Simulation summary

Q: What does PET-OMAD-S (machine-learned potential) give for ordered Hf0.5Zr0.5WGe in I4mm?
A: The formation energy per atom is -0.48 eV atom⁻¹.

Q: What does SevenNet-0 (machine-learned potential) give for Ba2Br2MgS2 in I4/mmm?
A: The formation energy per atom is -2.00 eV atom⁻¹.

Q: What does DFT-LDA give for ordered In0.5Ga0.5P0.5Sb0.5 in Cm?
A: The formation energy per atom is -0.16 eV atom⁻¹.

Q: What does optB88-vdW give for CdHg3ZnS5 in R3m?
A: The formation energy per atom is -0.58 eV atom⁻¹.

Q: What does rev-vdW-DF2 give for AgCdCuSSnTe3 in P1 (remark: doubtful: it includes the strain energy of another functional's geometry)?
A: The formation energy per atom is -0.22 eV atom⁻¹.

Task: estimate the OFR2 result for SrHg2Sn2 in I4/mmm.
Answer: formation energy per atom -0.33 eV atom⁻¹

Task: estimate the AM05 result for AlGa2P2Sb in I-4m2 (remark: doubtful: it includes the strain energy of another functional's geometry).
Answer: formation energy per atom -0.30 eV atom⁻¹

Task: estimate the DFT-LDA result for magnesium orthogermanate (Mg2GeO4) in Fd-3m (remark: doubtful: it includes the strain energy of another functional's geometry).
Answer: formation energy per atom -2.72 eV atom⁻¹